First-principles data

- In at film void site 1 (neighbors Ti ×3, Si ×7) in a-Ti0.50Si0.50/Si contact stack sample #7: r²SCAN (VASP, relaxed, spin orbit: False) E_seg relative to the bulk -1.41 eV, electron injection barrier shift 0.0517 eV, dopant-induced volume change 9.38 Å3
- P-doped a-Ti0.50(Si,Ge)0.50/Si0.5Ge0.5 contact sample 15 (dopant on Si site 1, plane 2, coordination: 2 Ge + 2 Si): HSE06 + spin-orbit coupling E_seg relative to the bulk -1.14 eV, electron injection barrier shift -0.389 eV
- B_Si at the a-Ti0.50(Si,Ge)0.50/Si0.5Ge0.5 contact (sample 13, plane 2, site 4, nearest neighbours: 2 Ti, 3 Si): PET-MAD (a learned potential, unrelaxed) E_seg relative to the bulk 0.326 eV
- As for Si in the film (site 7, with 6 Ti and 2 Si as neighbours) at a contact of amorphous Ti0.50Si0.50 on Si, sample 1: PET-MAD (a learned potential, unrelaxed) E_seg relative to the bulk 0.176 eV
- Sb for Ge in plane 5 (site 3, with 2 Ge and 2 Si as neighbours) at a contact of amorphous Ti0.50(Si,Ge)0.50 on Si0.5Ge0.5, sample 2: HSE06 + spin-orbit coupling E_seg relative to the bulk -0.323 eV, electron injection barrier shift -0.795 eV
- Ga-on-Si defect in atomic layer 3 (site 1, next to 4 Si atoms) of the Si/amorphous Ti0.50Si0.50 junction, wide sample 1: HSE06 (VASP, unrelaxed) E_seg relative to the bulk -1.06 eV, electron injection barrier shift 0.229 eV
- amorphous Ti0.62(Si,Ge)0.38 contact to Si0.5Ge0.5 with S substituting for Si in the film (site 1 of sample 4, neighbours: 9 Ti, 1 Ge): PET-MAD (a learned potential, unrelaxed) E_seg relative to the bulk -1.83 eV
- gallium impurity occupying germanium site 5 in plane 5, surrounded by 3 Ge and 1 Si, at an amorphous Ti0.50(Si,Ge)0.50 contact on Si0.5Ge0.5 (wide sample 3): HSE06 + spin-orbit coupling E_seg relative to the bulk -0.364 eV, electron injection barrier shift 0.403 eV